DFT results

compound, space group, functional, result, measured
monoclinic KYbW, C2/c, vdW-DF2, spin moment of ytterbium 0.84 μB, -
rhombohedral Fe2YbO4, R-3m, RPBE, spin moment of ytterbium 0.47 μB; spin moment of iron 3.39 μB; spin moment of oxygen 0.17 μB, -
NaCl-type ytterbium monophosphide, -, r2SCAN, spin moment of ytterbium 0.49 μB, ordered moment = 0.79 μB (for Yb)